1. TaNbMo3 (R3m), +3.6% uniaxial strain along [1-100]: PBE+SOC D(E) averaged from about 0.2 eV below to about 0.2 eV above E$_{F}$ 0.558 states/eV per atom
2. Y$_{2}$Al$_{3}$BN$_{6}$ (P3m1, No. 156): PBE directional harmonic mean hole mass ⟨1/m$_{h}$*⟩⁻¹ 0.938 m_e